DFT results

Task: estimate the PET-OMat-S (machine-learned potential) result for a neutral vacant scandium site (Va_Sc) in orthorhombic perovskite ScLaO₃ (40-atom cell, chemical potentials of the pure elements).
Answer: E_f 12.94 eV

Q: What does DFT-PBE give for a neutral nitrogen self-interstitial (Nᵢ) in InGaAlN₃ (indium gallium aluminum nitride) (P3m1, no. 156) (36-atom cell, chemical potentials of the pure elements)?
A: The E_f is 3.23 eV.

Q: What does DFT (LDA) give for a neutral vacant cobalt site (Va_Co) in Co₂P (cobalt phosphide) (I4/mmm, no. 139) (in-plane strain: +1.5% biaxial, plane: (001), cell size: 24 atoms, μ_Co at the Co-rich limit)?
A: The E_f is 1.69 eV.

Q: What does DFT-PBEsol give for neutral silicon on the titanium site (Si_Ti) in TiHf₂Si₆ (titanium hafnium silicide) (C222, no. 21) (36-atom cell, chemical potentials of the pure elements)?
A: The E_f is 3.43 eV.